Simulation summary

According to binary-encounter-Bethe (BEB) theory on Hartree-Fock orbitals with an ωB97M-V threshold, gaseous ScCl2(OMe) (name: dichloro(methoxo)scandium) (remark: not checked against measurements; Hartree-Fock's electronic state may differ from DFT's) has a total electron-impact ionization cross section at 100 eV of 13.2 Å², a total electron-impact ionization cross section at 200 eV of 10.6 Å², a total electron-impact ionization cross section at 500 eV of 6.23 Å² and a total electron-impact ionization cross section at 1000 eV of 3.79 Å². According to binary-encounter-Bethe (BEB) theory on Hartree-Fock orbitals with an ωB97M-V threshold, gaseous MePO3H2 (name: methylphosphonic acid) (remark: not checked against measurements) has a total electron-impact ionization cross section at 100 eV of 9.76 Å², a total electron-impact ionization cross section at 200 eV of 8.28 Å², a total electron-impact ionization cross section at 500 eV of 5.11 Å² and a total electron-impact ionization cross section at 1000 eV of 3.16 Å². At the binary-encounter-Bethe (BEB) theory on Hartree-Fock orbitals with an ωB97M-V threshold level, gaseous TaO2Br (name: bromodioxotantalum) (remark: not checked against measurements; Hartree-Fock's electronic state may differ from DFT's) shows a total electron-impact ionization cross section at 100 eV of 10.1 Å², a total electron-impact ionization cross section at 200 eV of 8.28 Å², a total electron-impact ionization cross section at 500 eV of 5.00 Å² and a total electron-impact ionization cross section at 1000 eV of 3.06 Å². According to binary-encounter-Bethe (BEB) theory on Hartree-Fock orbitals with an ωB97M-V threshold, gaseous SnMe(OH)3 (name: trihydroxo(methyl)tin) (remark: not checked against measurements) has a total electron-impact ionization cross section at 100 eV of 11.0 Å², a total electron-impact ionization cross section at 200 eV of 9.16 Å², a total electron-impact ionization cross section at 500 eV of 5.57 Å² and a total electron-impact ionization cross section at 1000 eV of 3.42 Å².